DFT results

Compound	Symmetry	Method	Result
La3CuSiS7	P63	r2SCAN shifted to the HSE06 gap	onset of direct absorption at 1 per μm 3.02 eV; calculated onset above band gap 0.35 eV; onset of direct absorption at 10 per μm 3.51 eV; direct absorption at 589 nm 0.00 per μm; efficiency of an ideal solar cell 0.5 μm thick by direct absorption 3.8 %
C₁₈H₁₀N₂SSe	Pmn2₁, #31	r2SCAN+rVV10	field gradient Vzz (N) -9.36 ×10²¹ V/m²; field gradient's asymmetry (N) 0.28; quadrupole coupling size (N) 4.63 MHz; highest NQR line (N) 3.79 MHz; field gradient Vzz (Se) -54.7 ×10²¹ V/m²; field gradient's asymmetry (Se) 0.55